At the r2SCAN level, a (1 0 -1)-oriented surface of YPd4Cu6Au2 (space group Cm, monoclinic) shows a surface energy of 1.46 J/m2.

According to r2SCAN, a (0 0 1)-oriented surface of ZnGaF5 (space group C2/c, monoclinic) has a surface energy of 0.43 J/m2.

According to r2SCAN, a (2 2 -3)-oriented surface of Hf2Ta4Rh5Ir2Sb7 (space group C2, monoclinic) (remark: may be polar) has a surface energy of 1.79 J/m2.

According to r2SCAN, a (11-20)-oriented surface of RuIrZn6 (space group P-3m1, trigonal) has a surface energy of 1.28 J/m2.

According to r2SCAN, a (10-11)-oriented surface of LaNi4B (space group P6/mmm, hexagonal) (NM calculation) has a surface energy of 1.75 J/m2.

At the r2SCAN+rVV10 level, the (010) surface of Al3SbTe3 (space group Pc) shows a surface energy of 0.42 J/m2.

At the r2SCAN level, a (1 1 1)-oriented surface of HfZrFe2Ru2Si2 (space group P-4m2, tetragonal) (NM calculation) shows a surface energy of 2.64 J/m2.

At the PBEsol level, a (10-11)-oriented surface of AgAu3Sc4O8 (space group R-3m, rhombohedral) shows a surface energy of 0.78 J/m2.